compound; space group; case; theory; remark; result
3-atom Pd nanocluster on the CH3-capped Si(111) surface, one CH3 per top Si atom; -; -; r2SCAN+rVV10; "this method missed its lab check; reactions weren't searched for, so a lower one may exist"; energy of a form that breaks surface bonds, relative to the lowest intact form -5.43 eV
NiSi; Pnma; dissolved Na, rich limits set by the pure elements or spontaneous vacancies, ignoring other compounds; RPBE on r2SCAN geometries; the same calculation in r2SCAN missed its lab check; "equilibrium activation energy of diffusion by Si vacancies, from its most stable site (Ni-rich) 1.89 eV; equilibrium activation energy of diffusion by Si vacancies, from its most stable site (Si-rich) 2.82 eV"
the gas-phase dissociative electron attachment e⁻ + GaMe2(OSiMe3) → GaMe(OSiMe3) + CH3⁻; -; -; r2SCAN-D4//ωB97X-D3(BJ); not checked against measurements; thermochemical threshold energy at 0 K 3.04 eV
N2H4(ads) → NH2NH(ads) + H(ads) on the Ru(10-11) surface; -; -; harmonic transition-state theory on r2SCAN+rVV10//rev-vdW-DF2; the same calculation in rev-vdW-DF2 missed its lab check on barriers; "log10 of the forward rate constant in s⁻¹ (200 °C) 6.7; log10 of the forward rate constant in s⁻¹ (300 °C) 7.8; log10 of the forward rate constant in s⁻¹ (400 °C) 8.6; log10 of the backward rate constant in s⁻¹ (300 °C, per site at unit coverages) -1.6; log10 of the reaction probability per collision from the gas (300 °C) 0.0"
the aqueous cleavage of the Si-N bond of Si(NH2)3-NH2 (a cluster model of silicon nitride) by two HF; -; 3 further explicit waters, etchant at 1 mol/L, its parts already together, associative path; ωB97M-V/C-PCM//B3LYP-D4; "this method missed its lab check; ωB97M-V's Si-N barriers are far below those from measured etch rates"; "Gibbs energy barrier at 25 °C (largest rise from the reactants or any minimum reached first) 32.2 kJ/mol; log10 of the Eyring rate per bond in s⁻¹ (25 °C, 1 mol/L of preassociated etchant) 7.2"
GaAl7N8; Cm; interstitial H, an ordered alloy; DD-RSH-CAM; "a lower state may be missing; this method missed its lab check"; "transition level above valence band (+1/-1) 3.79 eV; transition level below conduction band (+1/-1) 2.20 eV"
bare C54-phase TiSi2(001); -; inhibitor layer of aniline (bound by aniline → C6H6N* + H*), surface cell area 1.57 nm²; r2SCAN+rVV10; "this method missed its lab check on layers' densities and losses; the slab has a lower form"; "reaction energy per added molecule (from 0 to 0.6 per nm²) -1.68 eV; reaction energy per added molecule (from 0.6 to 1.3 per nm²) -1.62 eV; reaction energy per added molecule (from 1.3 to 1.9 per nm²) -1.65 eV; reaction energy per added molecule (from 1.9 to 2.6 per nm²) -1.34 eV; reaction energy per added molecule (from 2.6 to 3.2 per nm²) -1.17 eV; reaction energy per added molecule (from 3.2 to 3.8 per nm²) -1.32 eV"
atomic C adsorbed on Al-terminated θ-CuAl2(001); -; -; rev-vdW-DF2; -; "shortest bond from adsorbate C to surface Cu 2.01 Å; shortest bond from adsorbate C to surface Al 2.07 Å"
bare Cu(100) surface; -; "reaction SiMe3(NMe2) → C5H14NSi* + H* (by C-H scission; SiMe3(NMe2) = (dimethylamino)trimethylsilane), surface cell area 1.01 nm²"; rev-vdW-DF2//r2SCAN+rVV10; not checked against measurements; reaction energy (from the separated reactants to the adsorbed products) -0.30 eV
InGaZnO4; P2/m; Si on Ga's site next to a vacancy of Ga, Ga and Zn ordered in rows, charge -1, spin 1/2, about C1 symmetry, nucleus: Zn with 4 O at 1.91 to 2.01 Å, 2.27 Å from the atom with the most spin; DD-PBE0 on HSE06 geometries; this charge is never the stable one; "quadrupole coupling eQVzz/h of ⁶⁷Zn -15.0 MHz; net spin on the atom (in its Voronoi cell) 0.017 electrons"
cadmium-doped wurtzite ZnO (25% of cation sites); -; (0001)-oriented film at -2% biaxial strain, single Zn36Cd12O48 special quasirandom structure, monodomain; r2SCAN; not checked against measurements; "elastic constant C11 186 GPa; elastic constant C12 125 GPa; elastic constant C13 116 GPa; elastic constant C33 222 GPa; elastic constant C44 27 GPa"
Ta; Im-3m; C_i, lowest-energy site, C coordinated by 6 Ta; r2SCAN; -; "Bader charge of C -1.95 e; Bader volume of C 10.6 Å³"
gaseous (3-dimethylaminopropyl)dimethylindium (InMe2(dmp)); -; N atom (bonded to 3 C and In), molecule in isolation; HSE06 ΔSCF on r2SCAN+rVV10 geometries; its lab check passed, but lacked some of these elements; "core-level N 1s binding energy (from the vacuum level, calibrated to one measured line) 405.54 eV; core-level N 1s binding-energy shift (relative to N bonded to 3 H in gaseous NH3) 0.02 eV"
(101) surface of α-cristobalite SiO2 with 4.9 Q³ silanols/nm²; -; "band of the bend of CH bonded to two C and Hf (mixed with the C-C stretch of CH bonded to two C and Hf; the highest in wavenumber of 5 such; 2 modes per cell) at the reacting site before the step O-Hf(C5H5)(NMe2)2* → O-HfH(C5H5)(NMe2)* + MeN=CH2 (earlier: HfCp(NMe2)3 binds at O-H and loses NMe2 as HNMe2), 1.6 nm² surface cell"; rev-vdW-DF2; not checked against measurements; infrared intensity (per cell, field normal to the surface) 3.4 km/mol
free-standing (0001) film of 4 cation layers cut from hexagonal (P-3m1) La2O3; -; 2×2 slab with H2O adsorbed on both sides, 3 per 53 Å² on each, indexed to a 3.9 × 3.9 × 6.1 Å cell; LDA on r2SCAN+rVV10 geometries; "the same calculation in r2SCAN+rVV10 missed its lab check; the film left that phase as it relaxed, and what it became depends on the search; the phase may yet survive in DFT"; energy change from the bare film (per H2O taken up, negative if favorable) -1.729 eV
Al_3 cluster on 1L-WSe2; -; lowest-energy isomer identified, without surface reaction; PBEsol; the same calculation in r2SCAN+rVV10 missed its lab check; "binding energy per atom against isolated adatoms (positive if bound) 0.59 eV; energy to detach one atom as an isolated adatom 1.21 eV; energy per atom relative to the bulk metal 1.97 eV; binding energy per atom against free atoms (positive if bound) 1.84 eV"